Task: estimate the HSE06@PBE result for Pb₃SeO₆ (space group No. 63) (at 1.5 GPa).
Answer: calculated energy band gap 3.09 eV

Q: What does vdW-DF2 give for VNbN2 (space group P63/mmc) (on the lattice of VMoN2)?
A: The density of states within about 0.2 eV of the Fermi energy is 0.290 states/eV per atom.